Computed values

Mg3Ga (space group #194) / r2SCAN / average QTAIM charge of Mg 1.23 e / average QTAIM charge of Ga -3.69 e